Within DFT-r2SCAN, a Co3SiTa2(10-11) slab in P6_3/mmc is found to have a surface energy of 2.9 J/m2. AsCu3 in Pm-3m was studied in DFT-r2SCAN, where its computed band gap equals 0.0 eV.